{"formula": "2H-AlP", "xc": "DFT-PBE", "polycrystalline shear wave velocity [km/s]": 4.441, "θ_D^el [K]": 534.2, "experiment": "AlP (F-43m): Debye temperature = 687 K (300 K)"}
{"formula": "CuAl3", "sg": "Cmmm", "xc": "DFT-PBEsol", "polycrystalline shear wave velocity [km/s]": 3.541, "θ_D^el [K]": 481.4}
{"formula": "ordered Mg0.4Hg0.6Se", "sg": "Imm2", "xc": "RPBE", "polycrystalline shear wave velocity [km/s]": 1.597, "θ_D^el [K]": 172.4}
{"formula": "ordered AlP0.25As0.5Sb0.25", "sg": "P3m1", "xc": "DFT-PBEsol", "polycrystalline shear wave velocity [km/s]": 3.161, "θ_D^el [K]": 365.1}